Crystal	Case	Method	Result
layered hexagonal phase of AlN containing indium at 8.33% and lutetium at 8.33% of the cation sites, constrained to stay flat	stress-free, Al40In4Lu4N48 SQS supercell, one configuration	r2SCAN+rVV10	effective CN of N 4.3; mean bond distance of N to its bonded neighbours 1.980 Å
wurtzite AlN co-doped with Sr (25% of cation sites) and Sn (25% of cation sites)	stress-free, Al24Sr12Sn12N48 SQS supercell, one configuration	r2SCAN+rVV10	effective CN of N 3.0; mean bond distance of N to its bonded neighbours 1.968 Å
B1-phase GaN with Sr occupying 4.17% and Hf occupying 4.17% of cation sites	stress-free, Ga44Sr2Hf2N48 SQS supercell, one configuration	r2SCAN+rVV10	effective CN of N 5.7; mean bond distance of N to its bonded neighbours 2.119 Å
layered hexagonal phase of AlN containing beryllium at 12.5% and zirconium at 12.5% of the cation sites, constrained to stay flat	stress-free, Al36Be6Zr6N48 SQS supercell, one configuration	r2SCAN+rVV10	effective CN of N 4.2; mean bond distance of N to its bonded neighbours 1.941 Å
rock salt GaN with Ca on 12.5% of the cation sites and Ge on 12.5% of the cation sites	stress-free, one quasi-random Ga36Ca6Ge6N48 cell	r2SCAN+rVV10	effective CN of N 4.1; mean bond distance of N to its bonded neighbours 2.029 Å
planar-constrained layered hexagonal phase of Al0.75Sc0.25N with 2.08% of the cations replaced by Hf and 2.08% of the anions by C	stress-free, Al35Sc12HfCN47 SQS supercell, one configuration	r2SCAN+rVV10	effective CN of N 4.6; mean bond distance of N to its bonded neighbours 2.001 Å; effective CN of C 4.9; mean bond distance of C to its bonded neighbours 2.017 Å
B1-phase GaN with Ca occupying 25% and Sn occupying 25% of cation sites	stress-free, Ga24Ca12Sn12N48 SQS supercell, one configuration	r2SCAN+rVV10	effective CN of N 4.4; mean bond distance of N to its bonded neighbours 2.139 Å
B1-phase GaN with Be occupying 12.5% and Sn occupying 12.5% of cation sites	stress-free, Ga36Be6Sn6N48 SQS supercell, one configuration	r2SCAN+rVV10	effective CN of N 4.7; mean bond distance of N to its bonded neighbours 2.033 Å